Q: What does PBEsol ΔSCF on r2SCAN+rVV10 geometries give for a Si atom (in Cl5Si2; bonded to 3 Cl and Si) of the adsorbed product of the step O-H* + Si2Cl6 → O-Si(SiCl3)Cl2* + HCl (SiCl3 = trichlorosilyl) on TiN(111), with a full layer of O in the places of the next N, and H on one O in three (coverage 1.08 per nm²) (remark: not checked against measurements; an idealized termination; the product may have lower forms)?
A: The work-function-corrected Si 2p3/2 BE shift (adsorbate-free surface Φ added) relative to Si bonded to 3 Cl and Si in gas-phase Si2Cl6 is -2.53 eV.